DFT results

formula & space group & case & functional & remark & surface energy [J/m2] \\
\hline
Sr2Pb & Pnma & (010) surface, 10.9 Å film & HSE06 & doubtful: it includes the strain energy of another functional's geometry & 0.60 \\
Hf3Rh2PdAl3 & P-62m & (10-10) surface, 12.3 Å film & PET-OMat-S (machine-learned potential) & - & 1.84 \\
Au$_5$Ta & C2/m & (100) surface, 11.9 Å film & r2SCAN+rVV10 & - & 1.34 \\
Al$_4$CoNiRu$_2$ & I4/mmm & (100) surface, 8.3 Å film & PBEsol & - & 2.33 \\
HfZrC & P3m1 & (11-20) surface, 4.9 Å film & r2SCAN+SOC & doubtful: it includes the strain energy of another functional's geometry & 2.48 \\
Ti2Ru3Ni2Al3 & C2/m & (110) surface, 8.0 Å film & HSE06 & doubtful: it includes the strain energy of another functional's geometry & 2.50 \\
CGeSiSn & Pmm2 & (010) surface, 16.9 Å film & BEEF-vdW & doubtful: it includes the strain energy of another functional's geometry & 0.95 \\
BaCaPt & P4/nmm & (101) surface, 12.2 Å film & HSE06 & doubtful: it includes the strain energy of another functional's geometry & 0.56 \\
NiCuAl2 & Fm-3m & (110) surface, 8.2 Å film & r2SCAN+rVV10 & - & 1.69 \\
BaN$_4$WZr & P2$_1$/m & (110) surface, 8.0 Å film & HSE06 & doubtful: the cells may differ in a second way, such as a distortion that only some of them made, so their differences needn't come from the stated change & 0.81 \\
PtRh$_2$ & I4/mmm & (110) surface, 9.5 Å film & HSE12 & doubtful: it includes the strain energy of another functional's geometry & 2.53 \\
Al$_2$NiSr & Cmcm & (110) surface, 7.7 Å film & HISS & doubtful: it includes the strain energy of another functional's geometry & 1.08 \\